HSEsol gives As4In6PSb (Cm) (remark: doubtful: it includes the strain energy of another functional's geometry) an In3As2Sb–In3As2P mixing energy (Imm2 endmembers as reference) of 7.928 meV per atom.